Calculations on MgGeN2 [R-3m] with WC yield a conduction-band effective mass of 0.38 m_e.

Calculations on GaCu2 [No. 139] with r2SCAN+rVV10 yield a ΔHf of -0.1 eV atom⁻¹.